Simulation summary

We ran PBEsol on InAg2Sb in Pmmm, no. 47 and found that its formation energy from the elements is 0.13 eV per atom.

We ran r2SCAN on Cd3HgZn2Te3Se3 in Cm, no. 8 and found that its directionally averaged hole effective mass (harmonic mean) is 0.189 mₑ, its maximum zone-centre vibrational frequency of the computational cell is 203.9 cm⁻¹ and its energy relative to the composition-weighted average of Cd3HgZn2Te6 and Cd3HgZn2Se6 in their Cm forms is 11.55 meV/atom.